Computed values

[PBEsol] a-SiO₂ with 4.1 surface OH sites per nm², band of the Si-O stretch of OH bonded to Si (mixed with the bend of OH bonded to Si; motion of the slab's own bonds; the higher in wavenumber of 2 such; one mode per cell) at the reacting site after the step O-H* + SiMe3(OMe) → O-SiMe2(OMe)* + CH4, lateral cell size 1.5 nm² (remark: one small patch, and a learned potential made the glass; the product may have lower forms): mean length of the stretching bonds = 1.606 Å